Simulation summary

* HCOOH* → HCOO* + H* on Ir(211) precovered with 1.8 CH2CHCH2/nm², simulation cell of 1.09 nm² in the surface plane: harmonic transition-state theory on rev-vdW-DF2 (remark: this method missed its lab check on clean surfaces' barriers; the barrier may be too low, as DFT didn't follow the whole path) log10 of the rate constant of the forward reaction in s⁻¹ at 200 °C 12.0, log10 of the rate constant of the forward reaction in s⁻¹ at 300 °C 12.3, log10 of the rate constant of the forward reaction in s⁻¹ at 400 °C 12.5, log10(k_rev/s⁻¹) at 300 °C, per site at unit coverages 1.5